With DFT-r2SCAN, we obtain for half-Heusler PdSbY in F-43m, cubic a ρ_calc of 7.40 g/cm3, a signed distance to the hull of all other phases (positive above) of -140 meV/atom and an E_coh of 4.83 eV atom⁻¹.

Calculations on the neutral gallium vacancy (V_Ga) in B2Ga2Mn5 in Cmce, orthorhombic with DFT-r2SCAN yield a vacancy-induced change in total magnetic moment of 0.28 μB.

With DFT-r2SCAN, we obtain for CaSc2Pt3 in P4/mmm a ΔEf of -1.22 eV atom⁻¹.

With DFT-r2SCAN, we obtain for BaGeRu2Sc2Ti in P4/nmm, tetragonal a γ (most stable face and termination) of 0.17 J/m^2 and a work function ϕ of the energetically favoured termination of the easiest-to-form crystal face of 2.31 eV.

Calculations on WS3 (tungsten trisulphide) in Im-3, cubic with DFT-r2SCAN yield a net magnetization of 0.00 Bohr magnetons per atom.

Calculations on the (0001) facet of Bi2O6Sr in P-31m, trigonal with DFT-r2SCAN (remark: perhaps lowered by a distortion) yield a surface energy σ of 1.49 J/m^2.

With DFT-r2SCAN, we obtain for Ba2O7Sb2 in Imma, orthorhombic a ΔEf of -2.24 eV atom⁻¹.

With DFT-r2SCAN, we obtain for NiRuSi2 in P21, monoclinic a ΔEf of -0.59 eV atom⁻¹.

Calculations on LiO16V7 in Pm, monoclinic with r2SCAN+U yield a ρ_calc of 3.77 g/cm3, a signed distance to the hull of all other phases (positive above) of 37 meV/atom and a N(EF) of 0.08 per eV per atom.

With DFT-HSE06, we obtain for Mg2P2Sr in P-3m1, trigonal a computed direct band gap of 2.99 eV, a computed band-gap energy (incl. SOC) of 2.09 eV, a ρ_calc of 2.85 g/cm3 and a signed distance to the hull of all other phases (positive above) of -123 meV/atom.

Calculations on Ba5O15Ru4 in R-3m, rhombohedral with DFT-r2SCAN yield a shear modulus G of 40 GPa and an elastic modulus (E) of 101 GPa.

Calculations on HgMo2Te4 in P-3m1, trigonal with DFT-HSE06 yield a computed band-gap energy of 1.10 eV.

With r2SCAN+rVV10, we obtain for CsCuLu2Se3Te in Cmcm, orthorhombic a compression modulus of 49 GPa.

With DFT-r2SCAN, we obtain for C3Ta2Zr in P-3m1, trigonal a shear modulus G of 215 GPa and an elastic modulus (E) of 521 GPa.

Calculations on BaGe2Sr3 in P21/m, monoclinic with DFT-r2SCAN yield a ρ_calc of 4.30 g/cm3, a signed distance to the hull of all other phases (positive above) of 2 meV/atom and an E_coh of 3.18 eV atom⁻¹.

With DFT-r2SCAN, we obtain for the (001) facet of KPt2Sn in Pmmn, orthorhombic a surface energy σ of 0.25 J/m^2.

With DFT-r2SCAN, we obtain for Fe13Cu2Si4 in Cmcm a ΔEf of -0.15 eV atom⁻¹.

Calculations on LaTaO4 (lanthanum orthotantalate) in C2/c, monoclinic with HSEsol yield a net magnetization of 0.00 Bohr magnetons per atom.

Calculations on Mg3V2O8 (magnesium orthovanadate) in P4332, cubic with r2SCAN+U yield a shear modulus G of 67 GPa and an elastic modulus (E) of 169 GPa.

Calculations on ZnBeTe2 in I-42d with DFT-HSE06 yield a computed direct band gap of 2.87 eV and a computed band-gap energy (incl. SOC) of 2.49 eV.

Calculations on AsSb3Te6 in P21/m, monoclinic with r2SCAN+rVV10 yield a ΔEf of -0.06 eV atom⁻¹.

With DFT-r2SCAN, we obtain for GeSi2Sn in I-42d, tetragonal a shear modulus G of 51 GPa and an elastic modulus (E) of 125 GPa.

Calculations on NaCl-type strontium monoselenide with r2SCAN+rVV10 yield a Debye-averaged speed of sound of 2.85 km/s, a longitudinal sound velocity along the fastest direction of 4.93 km/s, a slowest speed of sound in any crystal direction of 2.24 km/s, a polycrystalline acoustic impedance of 20.0 MRayl and a Cahill–Watson–Pohl κL,min at T = 300 K of 0.52 W m-1 K-1.

Calculations on As22MoSbSe24Te12 in Pm, monoclinic with r2SCAN+rVV10 yield a maximum local moment m_max of 1.99 μB, a magnetisation μ0M of 0.00 T and an E(lowest non-FM order) − E(FM) of -4 meV per magnetic atom.

Calculations on HoIO in P4/nmm, tetragonal with DFT-r2SCAN (remark: 4f moments left out) yield a net magnetization of 0.00 Bohr magnetons per atom.

Calculations on Ge2LaNi9 in I41/amd, tetragonal with DFT-r2SCAN yield a computed band-gap energy of 0.00 eV.

With DFT-PBEsol, we obtain for Al8H8Mo3N16Nb in P63/mmc, hexagonal a net magnetization of 0.00 Bohr magnetons per atom.

With DFT-r2SCAN, we obtain for the (21-1) facet of Ga4N16Sb3TaZn8 in P1, triclinic (remark: may be polar) a surface energy σ of 1.41 J/m^2.

Calculations on B3MgNaSc in P-3m1, trigonal with r2SCAN+rVV10 yield a ρ_calc of 2.48 g/cm3, an E_coh of 4.81 eV atom⁻¹ and a N(EF) of 0.237 per eV per atom.

With DFT-r2SCAN, we obtain for the (10-13) facet of C2LuRe in P63/mmc, hexagonal an E_vac − EF of 3.23 eV.

With DFT-r2SCAN, we obtain for the (1-10) facet of AgBa18F17N6 in P1, triclinic a surface energy σ of 0.31 J/m^2.

Calculations on Ba7Ga6C36 in P-62m with DFT-r2SCAN yield a ρ_calc of 4.02 g/cm3, a signed distance to the hull of all other phases (positive above) of -2 meV/atom, an E_coh of 6.42 eV atom⁻¹ and a N(EF) of 0.26 per eV per atom.